{"formula": "4H-SiC", "sg": "P63mc", "case": "Au on C's site, 4H polytype, hexagonal (h) C site, charge +3, no free-carrier scattering, 1e20 defects/cm³, averaged over directions", "xc": "HSE06 (partly with r2SCAN force constants) + T-matrix and Boltzmann transport", "remark": "the same calculation in r2SCAN missed its lab check on dopants that give free carriers; from a small supercell, whose images affect the defect strongly", "κL (300 K, defect mass perturbation only) [W m-1 K-1]": 135}